Simulation summary

AlCdGaSSe₃ (P1, #1) (+2% biaxial strain in the (001) plane) was studied in PBEsol, where its lowest optical phonon at the zone centre (negative if imaginary) equals 64.02 cm⁻¹.
Within r²SCAN, ordered Cd₀.₇₅Hg₀.₂₅Se₀.₆₂₅Te₀.₃₇₅ (P3m1, #156) is found to have a lowest optical phonon at the zone centre (negative if imaginary) of 13.60 cm⁻¹.
Within PBEsol, AsSc₄Se₃ (Cmmm, #65) (+3% biaxial strain in the (001) plane, other dimensions held) is found to have a lowest optical phonon at the zone centre (negative if imaginary) of 81.30 cm⁻¹.
CdCN2 (R-3m) (-0.75% uniaxial strain along [1-100]) was studied in PBEsol, where its lowest optical phonon at the zone centre (negative if imaginary) equals 192.4 cm⁻¹, its mean lattice thermal conductivity at 300 K equals 6.579 W/(m K), its lattice thermal conductivity across the c axis at 300 K equals 5.804 W/(m K) and its mean lattice thermal conductivity at 300 K with a single isotope of each element equals 6.632 W/(m K).
Within PET-OMAD-S+D3(BJ) (machine-learned potential), BBr₃ (P6₃/m, #176) (at 2 GPa) is found to have a lowest optical phonon at the zone centre (negative if imaginary) of 44.40 cm⁻¹.
Within MACE-MPA-0+D3(BJ) (machine-learned potential), F₄Ge (I4̄3m, #217) (at 3 GPa) is found to have a lowest optical phonon at the zone centre (negative if imaginary) of 146.4 cm⁻¹.
Within SevenNet-0 (machine-learned potential), CdZn6S7 (R3m) is found to have a lowest optical phonon at the zone centre (negative if imaginary) of 32.59 cm⁻¹.
Within rVV10, AsBi₃Se₆ (R3m, #160) (-1% biaxial strain in the (0001) plane) is found to have a lowest optical phonon at the zone centre (negative if imaginary) of 12.40 cm⁻¹.
Hf2SnN (R-3m) was studied in PET-MAD-S 1.6 (machine-learned potential), where its lowest optical phonon at the zone centre (negative if imaginary) equals 69.19 cm⁻¹.
HgCdTe2 (P3m1) (on the lattice of PbCdTe2) was studied in r2SCAN+rVV10, where its lowest optical phonon at the zone centre (negative if imaginary) equals -27.01 cm⁻¹.
AuKO (I4/mmm, #139) was studied in MACE-MPA-0 (machine-learned potential), where its lowest optical phonon at the zone centre (negative if imaginary) equals 38.50 cm⁻¹.
AsTi (P6̄m2, #187) (-3% biaxial strain in the (0001) plane, other dimensions held) was studied in LDA, where its lowest optical phonon at the zone centre (negative if imaginary) equals 276.4 cm⁻¹.